{"compound": "AlGa3Sc2N6", "space_group": "C2/m, No. 12", "method": "DFT (r2SCAN)", "E_f [eV atom⁻¹]": -1.02}
{"compound": "AgPt2Se3", "space_group": "P-3m1, No. 164", "method": "SOGGA", "E_f [eV atom⁻¹]": -0.28}
{"compound": "Si5Ge3O16", "space_group": "P1", "method": "DFT-PBEsol", "E_f [eV atom⁻¹]": -2.40}
{"compound": "Ga2In2La3", "space_group": "C2/m, No. 12", "method": "hybrid DFT (HSE06)", "remark": "doubtful: it includes the strain energy of another functional's geometry", "E_f [eV atom⁻¹]": -0.68}
{"compound": "Mg2ZnS2Te", "space_group": "Cmc21", "method": "DFT (r2SCAN)", "E_f [eV atom⁻¹]": -1.25}
{"compound": "Rh2AgAuP4O16", "space_group": "C2/m", "method": "BEEF-vdW", "remark": "doubtful: it includes the strain energy of another functional's geometry", "E_f [eV atom⁻¹]": -1.39}
{"compound": "Cu5AgNi", "space_group": "R3m, No. 160", "method": "DFT-PBEsol", "E_f [eV atom⁻¹]": 0.09}
{"compound": "PrAgPb", "space_group": "P63mc", "method": "DFT (r2SCAN)", "remark": "not the ground state", "E_f [eV atom⁻¹]": -0.68}
{"compound": "Sn3SiSe8", "space_group": "C222", "method": "SCAN+rVV10", "remark": "doubtful: it includes the strain energy of another functional's geometry", "E_f [eV atom⁻¹]": -0.10}
{"compound": "Zn2CaRb2Se4", "space_group": "C2/m, No. 12", "method": "DFT-PBEsol", "E_f [eV atom⁻¹]": -1.18}
{"compound": "Ti4CuGa5", "space_group": "P4/m", "method": "DFT (r2SCAN)", "E_f [eV atom⁻¹]": -0.46}
{"compound": "La8As3NS3", "space_group": "R-3m, No. 166", "method": "PET-OMat-S (machine-learned potential)", "E_f [eV atom⁻¹]": -1.65}
{"compound": "Sc4SbTeS3", "space_group": "Cm", "method": "DFT-PBEsol", "E_f [eV atom⁻¹]": -1.61}
{"compound": "Sr2GdNbO6", "space_group": "P21/c", "method": "MACE-MPA-0 (machine-learned potential)", "E_f [eV atom⁻¹]": -3.19}
{"compound": "C54 titanium digermanide", "method": "AM05", "remark": "doubtful: it includes the strain energy of another functional's geometry", "E_f [eV atom⁻¹]": -0.53}
{"compound": "MnN", "space_group": "I4/m", "method": "DFT-PBEsol", "E_f [eV atom⁻¹]": -0.41}
{"compound": "RhCo4Pt3", "space_group": "C2/m", "method": "MACE-MPA-0 (machine-learned potential)", "E_f [eV atom⁻¹]": -0.01}
{"compound": "Sc6SiSe3S2", "space_group": "C2/m, No. 12", "method": "PET-OMAD-S (machine-learned potential)", "E_f [eV atom⁻¹]": -1.70}
{"compound": "Al4Se3S3", "space_group": "Cm, No. 8", "method": "r2SCAN+D3(BJ)", "E_f [eV atom⁻¹]": -1.13}
{"compound": "Ga4SbP3", "space_group": "P63mc", "method": "DFT (r2SCAN)", "E_f [eV atom⁻¹]": -0.39}
{"compound": "Au6Rb4Cs2SbAs3", "space_group": "Pm, No. 6", "method": "N12", "E_f [eV atom⁻¹]": -0.40}
{"compound": "SnSi8C", "space_group": "Cm", "method": "hybrid DFT (HSE06)", "E_f [eV atom⁻¹]": 0.22}
{"compound": "Ca5SrS6", "space_group": "C2/m, No. 12", "method": "hybrid DFT (HSE06)", "E_f [eV atom⁻¹]": -2.32}
{"compound": "Al2CuLiSe4", "space_group": "I-42m, No. 121", "method": "hybrid DFT (HSE06)", "E_f [eV atom⁻¹]": -1.01}